Calculated properties

Within DLPNO-CCSD(T)/CBS//B3LYP-D4 plus ωB97M-V/SMD solvation with no outer waters, the addition of neutral C₂H₄O₂ to [B(C₂H₃O₂)(OH)₂] yielding [B(C₂H₃O₂)₂(OH)(H₂O)] in aqueous medium (ligand, in any protonation state: acetate) (remark: not checked against measurements, and ωB97M-V/SMD's mean absolute error on binding constants is 9.3 log units) is found to have a log_10 K (25 °C) of -7.7.
Within ωB97M-V/SMD//B3LYP-D4 with no outer waters, the aqueous equilibrium [Zr(OH)4(H2O)2] + C6H6O3 ⇌ [Zr(C6H5O3)(OH)3(H2O)] + 2 H2O (ligand, in any protonation state: maltolate) (remark: not checked against measurements, and ωB97M-V/SMD's mean absolute error on binding constants is 9.3 log units) is found to have a log_10 K (25 °C) of 8.5 and a standard Gibbs free energy change for the reaction at 25 °C of -48.7 kJ/mol.
Within ωB97M-V/SMD//B3LYP-D4 with 12 explicit outer waters, the aqueous equilibrium [Zr(OH)2(H2O)6]²⁺ + C2H4O3 ⇌ [Zr(C2H3O3)(OH)(H2O)5]²⁺ + 2 H2O (ligand, in any protonation state: glycolate) (remark: not checked against measurements, and ωB97M-V/SMD's mean absolute error on binding constants is 2.5 log units) is found to have a log_10 K (25 °C) of 7.0 and a standard Gibbs free energy change for the reaction at 25 °C of -40.0 kJ/mol.
Within ωB97M-V/SMD//B3LYP-D4 with 12 explicit outer waters, [TeF₃(OH)(H₂O)](aq) + HF(aq) = [TeF₄(H₂O)](aq) + H₂O (remark: not checked against measurements, and ωB97M-V/SMD's mean absolute error on binding constants is 2.5 log units) is found to have a log_10 K (25 °C) of -0.6 and a standard Gibbs free energy change for the reaction at 25 °C of 3.7 kJ/mol.
Within PBE0-D3(BJ)/SMD//B3LYP-D4 with no outer waters, the reaction [TiO(H₂O)₅]²⁺ + C₂H₈O₇P₂ ⇌ [Ti(C₂H₈O₇P₂)(OH)₂(H₂O)₂]²⁺ + 2 H₂O in aqueous solution (ligand, in any protonation state: 1-hydroxyethane-1,1-diphosphonate) (remark: not checked against measurements, and ωB97M-V/SMD's mean absolute error on binding constants is 9.3 log units) is found to have a log_10 K (25 °C) of 3.7.
Within r2SCAN-D4/SMD//B3LYP-D4 with 12 explicit outer waters, the formation of [TiO(C₆H₅O)(OH)₃]²⁻ from [TiO(OH)₄]²⁻ and C₆H₆O in aqueous solution with release of H₂O (ligand, in any protonation state: phenolate) (remark: not checked against measurements, and ωB97M-V/SMD's mean absolute error on binding constants is 2.5 log units) is found to have a log_10 K (25 °C) of 1.6.
the aqueous conversion of [Hf(OH)₄(H₂O)₂] and C₇H₅NO₄ into [Hf(C₇H₃NO₄)(OH)₂(H₂O)₂] with elimination of 2 H₂O (ligand, in any protonation state: dipicolinate) was studied in r2SCAN-D4/SMD//B3LYP-D4 with 12 explicit outer waters (remark: not checked against measurements, and ωB97M-V/SMD's mean absolute error on binding constants is 2.5 log units), where its log_10 K (25 °C) equals 19.9.
Within r2SCAN-D4/SMD//B3LYP-D4 with 12 explicit outer waters, the reaction [Ge(OH)₅]⁻(aq) + C₇H₆O₃(aq) ⇌ [Ge(C₇H₄O₃)(OH)₃]⁻(aq) + 2 H₂O (ligand, in any protonation state: salicylate) (remark: not checked against measurements, and ωB97M-V/SMD's mean absolute error on binding constants is 2.5 log units) is found to have a log_10 K (25 °C) of 6.8.